{"compound": "low-density amorphous InGaZnO₄ (5.24 g/cm³)", "system": "O atom (bonded to 2 In and 1 Ga at 1.95 to 2.07 Å), defect-free quenched configuration #6", "method": "HSE06 on r2SCAN geometries", "remark": "such values missed their lab check; a learned potential made the glass", "quadrupole coupling C_Q of ¹⁷O [MHz]": 5.73}